Within B3LYP, ScAlN2 (P-4m2, tetragonal) (remark: doubtful: it includes the strain energy of another functional's geometry) is found to have an excess enthalpy over a mechanical mixture of F-43m AlN and F-43m ScN of 115.8 meV/atom.

Within PET-OMat-S (machine-learned potential), ScAl3N4 (P-43m, cubic) is found to have an excess enthalpy over a mechanical mixture of F-43m AlN and F-43m ScN of 89.33 meV/atom.